Computed values

With DFT (PBEsol), we obtain for MgZrIrAl (No. 216) a bulk modulus B0 of 151 GPa.
With DFT (r2SCAN), we obtain for MoCr4Zn (No. 216) a bulk modulus B0 of 235 GPa.
With MACE-MPA-0 (machine-learned potential), we obtain for Ba2InO3Br (No. 129) a bulk modulus B0 of 42 GPa.
Calculations on Pt2CuZn (No. 47) with DFT (r2SCAN) yield a bulk modulus B0 of 201 GPa.
Calculations on Zr5Al2Si3 (No. 166) with PET-OMat-S (machine-learned potential) yield a bulk modulus B0 of 93 GPa.
Calculations on Bi2S2Se (No. 166) with rev-vdW-DF2 yield a bulk modulus B0 of 35 GPa.
With DFT (r2SCAN), we obtain for NaRhS2 (No. 160) a bulk modulus B0 of 75 GPa.
With hybrid DFT (HSE06), we obtain for K2SiH6 (No. 225) a bulk modulus B0 of 19 GPa.